First-principles data

[HSE06] HfAu4Al [Cmmm]: computed band gap = 0.00 eV